Calculated properties

low-density non-crystalline InGaZnO4 (mass density 5.53 g/cm³), Zn atom (neighbours O at 1.95, 1.96, 1.98 and 2.09 Å; nearest metal Zn at 2.89 Å; 2.54 Å from the defect) at interstitial H (charge +1; as a hydroxyl; nearest metals Zn at 2.5 Å, In at 2.6 Å, Zn at 2.6 Å, Ga at 2.7 Å and Zn at 2.9 Å); LAK ΔSCF on r2SCAN geometries (remark: not checked against measurements; a learned potential made the glass; the structure isn't a minimum in HSE06; includes a lasting rearrangement of the glass; without the cell's charged background, about 0.2 eV higher per unit of positive charge); core-electron binding energy shift ΔCEBE of Zn 2p from the Zn mean in the defect-free film 0.54 eV